Formula  Space group  System  Theory  Remark  Result
C8Si5Ti3  P3m1, #156  -  PBEsol  without LO-TO splitting  maximum zone-center phonon frequency (no LO-TO splitting) 860 1/cm
ordered RaZr0.5Ti0.5O3  Fm-3m, #225  -  r2SCAN  -  formation energy per atom -3.40 eV/atom
ordered Zn0.25Hg0.75S  Amm2, #38  in the unit cell of ZnHg3Se4  HSE06  -  computed Eg^dir 0.729 eV
ordered BaZnSi0.5Ge0.5  P-6m2, #187  in the unit cell of Ba2Zn2SiSn  HSE06  -  D(E) averaged from about 0.2 eV below to about 0.2 eV above EF 0.092 states/eV per atom
Ba2TiSnO6  Fm-3m  -  WC  -  computed band-gap energy 2.88 eV
Al3AsBSb3  R3m, #160  -  PET-OMAD-S (machine-learned potential)  -  lowest Γ-point phonon frequency excluding acoustic modes (imaginary reported as negative) 44.92 1/cm
WFe  Cmmm  -  r2SCAN  -  lowest Γ-point phonon frequency excluding acoustic modes (imaginary reported as negative) 73.11 1/cm
NTi2  P-31m, #162  -  PBEsol+DMFT  -  max. long-lived d moment (PM state) 0.131 μ_B; largest instantaneous d-electron local moment 1.561 μ_B; quasiparticle mass renormalization 1.211
Co3HfSc2  P4/mmm, #123  -  HSEsol  -  computed band-gap energy 0.00 eV
SnCSi6  Pmm2  -  HSEsol  -  computed band-gap energy 0.00 eV
Ga2B2AsBi3  C2  -  LDA  -  formation energy per atom 0.36 eV/atom
S2Se4Zr3  P3m1, #156  -  rVV10  -  V/N 25.0 A^3/atom